Calculated properties

Q: What does PBEsol give for NaLiSc2Se4 [I-4]?
A: The bulk modulus B_0 is 29 GPa.

Q: What does r2SCAN give for Ruddlesden-Popper Sr2TiO4 [I4/mmm] (+2.4% shear strain between [110] and [001])?
A: The mean nearest-neighbour distance is 2.109 Å, the smallest first-neighbour distance of strontium is 2.478 Å and the maximum first-shell Sr–neighbour separation r_max is 2.769 Å.

Q: What does PBEsol give for Ti₆FeRuRh₄ [I4/mmm]?
A: The N(E) within ~0.4 eV of E_F is 0.939 states/eV per atom, the G_Hill is 69.71 GPa, the modulus of elasticity (Hill average) is 188.5 GPa, the highest Γ-point phonon frequency of the simulation cell is 300.5 1/cm, the energy of mixing ΔE_mix (reference states: Ti₃FeRh₂ and Ti₃RuRh₂, both in space group P4/mmm) is 4.244 meV per atom and the VRH Poisson's ratio is 0.352.

Task: estimate the PET-MAD-S 1.6 (machine-learned potential) result for Ir₇Cd [Fm3̄m] (remark: without LO-TO splitting).
Answer: highest Γ-point phonon frequency 229 1/cm

Q: What does PET-MAD-S 1.6 (machine-learned potential) give for Rb₂SCl₄IBr [I4mm]?
A: The frequency of the lowest Γ-point optical mode (negative values denote imaginary frequencies) is 26.44 1/cm.

Task: estimate the r2SCAN result for Rb₂AuCuSe₂ [C2/m] (on the lattice of Cs2AuCuSe2) (remark: without LO-TO splitting).
Answer: highest Γ-point phonon frequency 300 1/cm

Task: estimate the HSE06 result for Na₂TaNb₅O₁₆ [P1].
Answer: calculated min. direct gap 4.504 eV

Task: estimate the HSE06 result for SrCa₃Cu [Pm3̄m] (on the lattice of SrCa3Pt) (remark: doubtful).
Answer: N(E) within ~0.2 eV of E_F 1.158 states/eV per atom

Q: What does PET-MAD-S 1.6 (machine-learned potential) give for KAlSi [P-6m2]?
A: The average volume per atom is 28 Å³ per atom.

Task: estimate the MACE-MPA-0 (machine-learned potential) result for Ir₅RhSi₄ [C2/m].
Answer: bulk modulus B_0 245 GPa

Task: estimate the PBEsol result for paramontroseite vanadium(IV) oxide (+1.2% biaxial strain in the (010) plane).
Answer: calculated band gap 0.0 eV
When unstrained VO2 (monoclinic M) is measured, the band gap is 0.7 eV (approximate, insulating low-temperature phase).

Q: What does LDA give for SrHe2TiF6 [Fm-3m]?
A: The VRH Poisson's ratio is 0.346.